1. MgAg2GeS4 [Pmn21, orthorhombic], Sb_Ge defect, 1/4 substitution: PET-OMat-S (machine-learned potential) energy of substitution 1.3 eV
2. Nb14WRh [Cmmm, orthorhombic], neutral V_Nb defect (site 2 of 6), supercell of 32 atoms: HISS density of states within about 0.4 eV of the Fermi energy 0.852 states/eV per atom
3. (11-20) LuAuSi surface [P-6m2, hexagonal], 4.3 Å thick film: r²SCAN nearest-neighbor distance averaged over all atoms 2.641 Å, distance between the top and bottom atomic planes of the slab 2.476 Å, shortest interatomic distance d_min 2.535 Å
4. TaMoCo4Pt2 [Amm2], Ni substituting for Co (site 2 of 2), 1 in 16: PBEsol (remark: doubtful: the cells may be in different spin or electronic states, so their differences needn't come from the stated change) density of states within about 0.4 eV of the Fermi energy 0.829 states/eV per atom, spin polarisation of the electronic states near the Fermi level 0.88 %, total spin moment per cell 0.224 μ_B, highest spin magnetic moment among all atomic sites 0.618 μ_B
5. (001) FePt2Ni6 surface [C2/m, monoclinic], 14.4 Å thick film: r²SCAN work function Φ 4.9 eV
6. Ag3AuCd2O8 [P-1]: WC (remark: doubtful: it includes the strain energy of another functional's geometry) ΔE_f -0.4 eV per atom
7. ZrSc2RhCu2Al3 [Amm2]: BLYP (remark: doubtful: it includes the strain energy of another functional's geometry) ΔE_f -0.6 eV per atom
8. Ga4NPAs2 [Pmm2, orthorhombic], C_N defect, 1/4 substitution: PBEsol energy of substitution 1.8 eV
9. Na4La2TcReN8 [C2, monoclinic]: r²SCAN median optical transition energy 4.996 eV
10. Zr7C3N4 [Cm, monoclinic], Si_C defect (site 2 of 3), 1/9 substitution: PBEsol energy of substitution 3.2 eV
11. (001) Y2SiSe surface [I41/amd, tetragonal], 8.6 Å thick film: HSE06 density of states within about 0.2 eV of the Fermi energy 0.073 states/eV per atom
12. (11-20) Nb2V2CN3 surface [P3m1, trigonal], 4.3 Å thick film: r²SCAN work function Φ 3.9 eV
13. Y2AuCuSi2 [P-6m2, hexagonal]: r²SCAN+SOC density of states within about 0.4 eV of the Fermi energy 0.420 states/eV per atom
14. (0001) FeCu2Al4 surface [R-3m, rhombohedral], 13.2 Å thick film: WC net magnetic moment μ 0.1 μ_B/atom
15. Fe2NiGa inverse Heusler alloy, neutral V_Ni defect, 32-atom host supercell, chemical potentials taken from the elemental phases: SevenNet-l3i5 (machine-learned potential) ΔE_f 0.6 eV
16. (11-20) Ga5N2As2Sb surface [R3m, rhombohedral], 7.4 Å thick film: HSE06 computed energy gap 1.7 eV
17. Au2AgIn [I-4m2, tetragonal]: r²SCAN cell parameter a 4.113 Å, unit-cell parameter c 8.678 Å, ρ 13.95 g/cm^3, nearest-neighbor distance averaged over all atoms 2.908 Å, shortest interatomic distance d_min 2.908 Å
18. HgCoC4N4S4 [C2], neutral Co interstitial, 28-atom cell: PBEsol+DMFT long-time d-shell moment in the paramagnet (maximum over sites) 2.758 μ_B, largest instantaneous d-electron local moment 2.820 μ_B
19. (100) GaAl2N3 surface [I-4m2, tetragonal], 7.8 Å thick film: HSE06 electron affinity χ 2.9 eV
20. Cd4ZnSe2Te3 [Imm2], neutral Cd vacancy (site 4 of 4), 30-atom cell: r²SCAN (remark: doubtful: the moment doesn't fit the electron count, so bands are partly filled on this k-mesh) total spin moment per cell 1.238 μ_B, highest spin magnetic moment among all atomic sites 0.227 μ_B
21. (110) ScPd2Pb surface [Fm-3m, cubic], 4.7 Å thick film: r²SCAN nearest-neighbor distance averaged over all atoms 2.693 Å, distance between the top and bottom atomic planes of the slab 2.900 Å, shortest interatomic distance d_min 2.627 Å
22. Fe3Pd5 [Cmmm, orthorhombic], neutral V_Fe defect (next to 4 Fe and 8 Pd), supercell of 32 atoms: r²SCAN density of states within about 0.4 eV of the Fermi energy 0.678 states/eV per atom, spin polarisation of the electronic states near the Fermi level -59.76 %, total spin moment per cell 43.39 μ_B, highest spin magnetic moment among all atomic sites 3.511 μ_B
23. BaGa2Se4 [Cccm, orthorhombic]: LDA direction-averaged hole mass m_h (harmonic mean) 0.584 m₀
24. ordered CuInSe1.5S0.5 [C2, monoclinic]: r²SCAN+D3(BJ) average volume per atom 23 Å³ per atom